DFT results

Q: What does AMSET without the carriers' screening of phonons (r²SCAN's bands fitted to HSE06's, with spin-orbit coupling) give for Cu2ZnIn2S5 (Cm)?
A: The share of polar phonons in the pure crystal's scattering of electrons at 600 K is 95 %, the ratio of the best axis's peak power factor with electrons at 600 K by AMSET to the worst axis's at that doping is 1.1, the peak power factor with electrons at 600 K by AMSET along the best axis is 6.1 μW/(cm K²), the conductivity with 10¹⁹ electrons per cm³ at 600 K by AMSET is 183 S/cm and the mobility with 10¹⁹ electrons per cm³ at 600 K by AMSET is 115 cm²/(V s).